Calculated properties

La₂Ir₂AlGa₂ (Cm) | DFT-PBEsol | volume: 20.1 Å³/atom